{"formula": "Sb", "case": "slab model of the (0001) surface, thickness ≈ 7 Å, Sn substituted for the outermost Sb", "xc": "LDA+SOC", "WF [eV]": 4.5}
{"formula": "HfTe2", "sg": "#164", "case": "atomically thin sheet, 4 layers thick", "xc": "SCAN", "WF [eV]": 4.8}
{"formula": "TaZrC2", "sg": "#166", "case": "(10-10) surface, t_film = 4.7 Å", "xc": "PBE", "WF [eV]": 4.2}
{"formula": "Hf3C2N", "sg": "#12", "case": "(100) surface, t_film = 20.5 Å", "xc": "r2SCAN+rVV10", "WF [eV]": 3.0}
{"formula": "α-CoNaO2", "case": "(11-20) surface, t_film = 7.3 Å", "xc": "PBE", "WF [eV]": 3.4}
{"formula": "TiWTa4C6", "sg": "#12", "case": "(010) surface, t_film = 14.1 Å", "xc": "r2SCAN+rVV10", "WF [eV]": 4.1}
{"formula": "Cu2Zn", "sg": "Cmcm", "case": "(001) surface, 5.5 Å film", "xc": "PBEsol", "WF [eV]": 4.5}
{"formula": "CuAsS", "case": "slab model of the (001) surface, thickness ≈ 11 Å", "xc": "HSE06", "remark": "doubtful: this k-mesh is coarse for a metal", "WF [eV]": 5.1}